compound & space group & case & theory & remark & result \\
\hline
Al1 Fe1 Sn1 & #107 & - & SOGGA11 & - & computed band gap 0.00 eV \\
calcium fluoride hydride & #59 & - & HSE06 hybrid DFT & - & computed smallest direct gap 3.824 eV; median energy of the optical transitions 11.02 eV \\
C54 titanium digermanide & - & - & r2SCAN-L & - & density of states within about 0.2 eV of the Fermi level 0.360 states/eV per atom \\
B1 Cu1 S1 Se1 & #9 & - & r2SCAN meta-GGA & - & energy of formation -0.32 eV per atom \\
O9 P2 Ti2 & #14 & -0.8% uniaxial strain along [010] & DFT-LDA & - & computed smallest direct gap 3.073 eV \\
Al3 As2 Ga1 P2 & #38 & -2.4% biaxial strain in the (010) plane, other dimensions held & PET-OMat-S (machine-learned potential) & - & energy relative to the unstrained cell 14.62 meV/atom; mean in-plane stress, positive in tension -4.639 GPa \\
Ga2 Ge1 Mg1 N4 & #25 & - & HSE06 hybrid DFT & - & volume 11.6 Å³ per atom \\
Cl1 Cr2 I1 Se2 & #25 & +1% biaxial strain in the (001) plane & GW (G0W0 from r2SCAN) & - & computed band gap 1.51 eV \\
Al4 Co4 Ta1 Ti3 & #25 & - & r2SCAN meta-GGA & - & volume 13.6 Å³ per atom \\
Cs2KAsF6 & Fm-3m & - & DFT (PBEsol) & - & Poisson's ratio (Hill average) 0.301; longitudinal speed of sound in a polycrystal 3.689 km/s; transverse speed of sound in a polycrystal 1.969 km/s; elastic Debye temperature 243.4 K \\
In2 Ni2 Pd1 & #156 & - & PET-OMat-S (machine-learned potential) & - & volume 16.9 Å³ per atom \\
N1 Pt1 Ti2 V1 & #123 & - & SCAN & doubtful: it includes the strain energy of another functional's geometry & energy of formation -1.32 eV per atom \\
Fe3Co2Pd & P-3m1 & - & WC & - & computed band gap 0.00 eV \\
O6 Pb3 Se1 & #148 & - & r2SCAN meta-GGA & - & energy of formation -1.04 eV per atom \\
Mg2LaTaO6 & R-3 & - & r2SCAN meta-GGA & - & volume 12.8 Å³ per atom \\
F6 Li1 Pt1 Rb1 & #162 & - & DFT (PBEsol) & - & energy of formation -1.59 eV per atom \\
ScMn2Al4 & I4/mmm & on the lattice of ScMn2Ga4 & DFT (PBEsol) & - & transverse speed of sound in a polycrystal 4.273 km/s; elastic Debye temperature 580.1 K \\
Au1 Cd1 K1 S2 & #13 & - & r2SCAN meta-GGA & - & density 5.231 g/cm³; mean distance to the nearest neighbour 2.556 Å; lattice constant a 6.993 Å; lattice constant b 5.407 Å; lattice constant c 7.161 Å; β of the conventional cell 104.7 ° \\
Sr2MgO2I2 & C2/m & -1% biaxial strain in the (001) plane & HSE06 hybrid DFT & - & computed smallest direct gap 4.506 eV; energy relative to the unstrained cell 1.479 meV/atom; mean in-plane stress, positive in tension -0.918 GPa \\
Bi2 S1 Se1 Te1 & #12 & - & PBEsol0 & - & computed band gap 1.04 eV \\
Mg2 S1 Se1 & #122 & - & vdW-DF2 & - & volume 25.5 Å³ per atom \\
Nb1 O4 Zr1 & #166 & -1% uniaxial strain along [0001] & LAK & - & density of states within about 0.2 eV of the Fermi level 1.020 states/eV per atom \\
TiTe2 & - & sheet & DFT (PBEsol) & - & density of states within about 0.2 eV of the Fermi level 0.501 states/eV per atom \\
Cu3 Mo1 S4 & #215 & on the lattice of MoCu3Se4 & LAK & - & density of states within about 0.2 eV of the Fermi level 0.501 states/eV per atom; spin polarisation near the Fermi level 100 %; largest spin moment on one atom 0.830 μB \\